crystal, symmetry, system, method, result
CdHgS2, R3m, "Al substituting for Hg, 1 in 7", MACE-MPA-0 (machine-learned potential), substitution energy -2.0 eV
Sc3Cu2Al7, "C2/m, #12", "Si_Al (6-fold site), 1 in every 21 substituted", r2SCAN, electronic density of states near the Fermi level (within about 0.4 eV) 0.364 states/eV per atom